{"formula": "NaNbS2", "sg": "#194", "xc": "optB88-vdW", "harmonic mean of the directional hole effective masses [mₑ]": 0.657}
{"formula": "zinc-blende CdTe", "case": "external pressure of 2 GPa", "measured": "CdTe (zincblende, F-43m) at ambient pressure: hole mass 0.75 m_e (300 K)", "xc": "PBE", "harmonic mean of the directional hole effective masses [mₑ]": 0.156}
{"formula": "AlGaP2", "sg": "#156", "xc": "LDA", "harmonic mean of the directional hole effective masses [mₑ]": 0.321}
{"formula": "scheelite-type CaMoO4", "sg": "I41/a", "xc": "LDA", "remark": "doubtful", "harmonic mean of the directional hole effective masses [mₑ]": 2.006}